compound	space group	theory	result
Sr₂NiTeO₆	P2₁/c, No. 14	r2SCAN+U	first moment of the normalized strontium partial phonon density of states 136 1/cm; first moment of the normalized nickel partial phonon density of states 211 1/cm; first moment of the normalized tellurium partial phonon density of states 268 1/cm; first moment of the normalized oxygen partial phonon density of states 413 1/cm
ordered In₀.₅Al₀.₅N	I-42d, No. 122	DFT (r2SCAN)	first moment of the normalized indium partial phonon density of states 165 1/cm; first moment of the normalized aluminum partial phonon density of states 423 1/cm; first moment of the normalized nitrogen partial phonon density of states 566 1/cm
Sr₂CaAlO₄F	Fmmm, No. 69	DFT (r2SCAN)	first moment of the normalized strontium partial phonon density of states 145 1/cm; first moment of the normalized calcium partial phonon density of states 214 1/cm; first moment of the normalized aluminum partial phonon density of states 491 1/cm; first moment of the normalized oxygen partial phonon density of states 389 1/cm; first moment of the normalized fluorine partial phonon density of states 257 1/cm
Cu2CdIn2Se5	Cm	r2SCAN+rVV10	first moment of the normalized copper partial phonon density of states 116 1/cm; first moment of the normalized cadmium partial phonon density of states 99 1/cm; first moment of the normalized indium partial phonon density of states 122 1/cm; first moment of the normalized selenium partial phonon density of states 154 1/cm
HgMoO₄	C2/c, No. 15	DFT (r2SCAN)	first moment of the normalized mercury partial phonon density of states 96 1/cm; first moment of the normalized molybdenum partial phonon density of states 271 1/cm; first moment of the normalized oxygen partial phonon density of states 438 1/cm
CoMnSc₂O₆	P2₁/c, No. 14	r2SCAN+U	first moment of the normalized cobalt partial phonon density of states 226 1/cm; first moment of the normalized manganese partial phonon density of states 350 1/cm; first moment of the normalized scandium partial phonon density of states 257 1/cm; first moment of the normalized oxygen partial phonon density of states 442 1/cm
Hf3GaC2	P63/mmc	DFT (r2SCAN)	first moment of the normalized hafnium partial phonon density of states 152 1/cm; first moment of the normalized gallium partial phonon density of states 126 1/cm; first moment of the normalized carbon partial phonon density of states 580 1/cm
Ruddlesden–Popper Sr₃Ru₂O₇	Ccce, No. 68	DFT (r2SCAN)	average phonon frequency 291 1/cm; Debye temperature from the mean phonon frequency 559 K; maximum phonon gap width Δω_max 36 1/cm; zero-point vibrational energy 54.2 meV per atom; heat capacity per unit mass at constant volume and 298 K 0.429 J/g·K